Computed values

formula; space group; functional; remark; result
LiLuW2O8; #13; r2SCAN meta-GGA; -; conduction-band effective mass 4.90 m₀
YMgZn10; Pmmm; r2SCAN meta-GGA; -; "Y 4d orbital occupancy per atom 3.0; centre of gravity of the occupied Y 4d states with respect to the Fermi energy -2.11 eV; Zn 3d orbital occupancy per atom 10; centre of gravity of the occupied Zn 3d states with respect to the Fermi energy -7.89 eV"
AgZrTiS4; Imm2; r2SCAN meta-GGA; -; "Pugh ratio (K/G) 3.34; longitudinal acoustic velocity 5.08 km/s; transverse sound velocity 2.35 km/s; vm 2.64 km/s; Debye temperature (ΘD) 286 K; theoretical minimum κL 0.72 W/mK"
Na3CuSe2; #167; r2SCAN+rVV10; -; "in-plane (ab) hole effective mass 2.3 m₀; effective mass of holes in the c direction 1.1 m₀"
RbKRhCl6; #149; r2SCAN+rVV10; -; net magnetization 0.00 μB per atom
CuMn3(PO4)4; Pm; r2SCAN+U; -; net magnetization 0.42 μB per atom
Zr4IrAg; #123; r2SCAN meta-GGA; -; "real part of the dielectric function at 633 nm -0.57; imaginary permittivity ε″ at 633 nm 26"
Sr7HfN6; #60; HSE06 hybrid DFT; -; "computed smallest valence-to-conduction band separation at the same k-point 2.04 eV; computed Eg (with SOC) 2.04 eV; computed minimum direct band gap with spin-orbit coupling 2.04 eV"
Pd2Pt4Au; #12; r2SCAN meta-GGA; -; "stiffness matrix element C44 62.0 GPa; stiffness matrix element C55 43.4 GPa; stiffness matrix element C66 74.8 GPa; stiffness matrix element C15 -15.4 GPa; stiffness matrix element C25 5.8 GPa; stiffness matrix element C35 11.8 GPa"
BaCuGa3; #63; r2SCAN meta-GGA; metallic, and in good metals electrons carry most of the heat; "Pugh ratio (K/G) 1.90; longitudinal acoustic velocity 3.96 km/s; transverse sound velocity 2.20 km/s; vm 2.45 km/s; Debye temperature (ΘD) 264 K; theoretical minimum κL 0.61 W/mK"
RbP5; #26; r2SCAN+rVV10; -; "Bader volume averaged over Rb sites 28.6 Å³; Bader volume averaged over P sites 24.5 Å³"
LaNiPdP2; #129; r2SCAN meta-GGA; -; "shear modulus G 66.4 GPa; Young's modulus of elasticity 171 GPa; negative ratio of transverse to axial strain 0.29; calculated density 7.32 g/cc; K 136 GPa; universal elastic anisotropy (AU) 0.25"
CoPdP2O7; C2; r2SCAN+U; -; E_f -1.89 eV per atom
Ti4ON; #109; r2SCAN meta-GGA; -; "ratio of absorption cross-section to particle volume for a small sphere suspended in water at wavelengths of 400 to 700 nm 15 μm²/μm³; ratio of absorption cross-section to particle volume for a small sphere suspended in water at wavelengths of 700 to 1350 nm 5.8 μm²/μm³"
Na2InPuI6; #146; r2SCAN+rVV10; -; "in-plane (ab) hole effective mass 1.6 m₀; effective mass of holes in the c direction 1.9 m₀"
RbKSr2Bi2; P4mm; r2SCAN+rVV10; -; V/N 46.0 Å³/atom